{"formula": "Cd2BN2Cl", "sg": "#15", "xc": "GGA-PBEsol", "E_form [eV/atom]": -0.4}
{"formula": "Hf2PdPt3Au2", "sg": "#21", "xc": "r2SCAN+SOC", "remark": "doubtful: it includes the strain energy of another functional's geometry", "E_form [eV/atom]": -0.9}
{"formula": "dibarium stannate", "sg": "#70", "xc": "r2SCAN+rVV10", "E_form [eV/atom]": -2.5}
{"formula": "ZrIr2In", "sg": "#139", "xc": "GGA-PBEsol", "E_form [eV/atom]": -0.6}
{"formula": "ZrV2C2", "sg": "#166", "xc": "RPA@r2SCAN", "E_form [eV/atom]": -0.6}
{"formula": "BaZnGe", "sg": "#187", "xc": "r²SCAN", "E_form [eV/atom]": -0.6}
{"formula": "Ru3Si", "sg": "P4/mmm", "xc": "HSE", "E_form [eV/atom]": -0.3}
{"formula": "half-Heusler ErPtSb", "xc": "SOGGA11", "E_form [eV/atom]": -1.2}